DFT results

[r2SCAN meta-GGA] amorphous InGaZnO4 of low density (4.75 g/cm³), O atom (bonded to 3 In and 1 Ga; 3.04 Å from the defect) at an O vacancy holding one H (charge -1; as H on metal; the missing O was bonded to 1 In, 1 Ga and 1 Zn; nearest metals In at 1.7 Å, Zn at 1.8 Å, Ga at 2.3 Å, In at 3.7 Å and In at 4.2 Å) (remark: such values missed their lab check; a learned potential made the glass; metals trap two of the electrons, and in HSE06 such forms are almost never as stable as charge +1): quadrupole coupling C_Q of ¹⁷O = -2.72 MHz, field-gradient asymmetry η = 0.71